crystal, case, functional, remark, result
"third TS of the aqueous GeH2(OH)-SnH3 + HF reaction (Ge-Sn bond-breaking pathway, cluster model of GeSn)", "3 further explicit waters, etchant at 1 mol/L, associative path; at this point: H transfer", B3LYP-D4/C-PCM, -, Ge–Sn distance to the leaving group 4.651 Å; absolute value of the imaginary frequency 1289 cm⁻¹
amorphous InGaZnO4 of low density (5.53 g/cm³), "O atom (of a hydroxyl; neighbours Ga at 2.12 Å (which has 5 O), In at 2.23 Å (6 O), In at 2.27 Å (5 O); H at 0.964 Å; 0.96 Å from the defect) at interstitial H (charge +1; as a hydroxyl; nearest metals In at 2.6 Å, Ga at 2.6 Å, In at 3.0 Å, Ga at 3.0 Å and Zn at 3.5 Å)", HSE06 on r2SCAN geometries, such values missed their lab check; a learned potential made the glass; includes a lasting rearrangement of the glass, ¹⁷O quadrupolar coupling constant C_Q -6.90 MHz; electric-field-gradient (EFG) asymmetry η 0.33